Calculated properties

[r2SCAN] Sc2Pd4GaAl (space group P-3m1, no. 164): absorption cross section per unit volume of a small sphere in water from 400 to 700 nm = 20 μm²/μm³, absorption cross section per unit volume of a small sphere in water from 700 to 1350 nm = 6.2 μm²/μm³
[r²SCAN+rVV10] La4S3 (space group R-3m, no. 166): absorption cross section per unit volume of a small sphere in water from 400 to 700 nm = 37 μm²/μm³, absorption cross section per unit volume of a small sphere in water from 700 to 1350 nm = 9.2 μm²/μm³
[r2SCAN] Zr4InC2 (space group R-3m, no. 166): absorption cross section per unit volume of a small sphere in water from 400 to 700 nm = 15 μm²/μm³, absorption cross section per unit volume of a small sphere in water from 700 to 1350 nm = 6.0 μm²/μm³
[r2SCAN] TaNb4Sb4 (space group I4/m, no. 87): absorption cross section per unit volume of a small sphere in water from 400 to 700 nm = 13 μm²/μm³, absorption cross section per unit volume of a small sphere in water from 700 to 1350 nm = 4.9 μm²/μm³
[r2SCAN] Y2RhAuC (space group P4/mmm): absorption cross section per unit volume of a small sphere in water from 400 to 700 nm = 19 μm²/μm³, absorption cross section per unit volume of a small sphere in water from 700 to 1350 nm = 7.5 μm²/μm³
[r2SCAN] Sr2ScAu3Sn4 (space group P-4m2): absorption cross section per unit volume of a small sphere in water from 400 to 700 nm = 18 μm²/μm³, absorption cross section per unit volume of a small sphere in water from 700 to 1350 nm = 6.3 μm²/μm³
[r2SCAN] LaAu2InGe (space group P4/nmm, no. 129): absorption cross section per unit volume of a small sphere in water from 400 to 700 nm = 16 μm²/μm³, absorption cross section per unit volume of a small sphere in water from 700 to 1350 nm = 7.2 μm²/μm³
[r²SCAN+rVV10] InGaTe (space group P3m1, no. 156): absorption cross section per unit volume of a small sphere in water from 400 to 700 nm = 9.8 μm²/μm³, absorption cross section per unit volume of a small sphere in water from 700 to 1350 nm = 3.2 μm²/μm³
[r²SCAN+rVV10] NaHf2Te4 (space group P2/m, no. 10): absorption cross section per unit volume of a small sphere in water from 400 to 700 nm = 17 μm²/μm³, absorption cross section per unit volume of a small sphere in water from 700 to 1350 nm = 4.9 μm²/μm³
[r2SCAN] Mg2In8Ga (space group P4/mmm, no. 123): absorption cross section per unit volume of a small sphere in water from 400 to 700 nm = 4.3 μm²/μm³, absorption cross section per unit volume of a small sphere in water from 700 to 1350 nm = 1.2 μm²/μm³
[r2SCAN] La2PdSn3 (space group Cm, no. 8): absorption cross section per unit volume of a small sphere in water from 400 to 700 nm = 16 μm²/μm³, absorption cross section per unit volume of a small sphere in water from 700 to 1350 nm = 5.0 μm²/μm³
[r2SCAN] Sr5InAl8 (space group R-3m): absorption cross section per unit volume of a small sphere in water from 400 to 700 nm = 15 μm²/μm³, absorption cross section per unit volume of a small sphere in water from 700 to 1350 nm = 5.6 μm²/μm³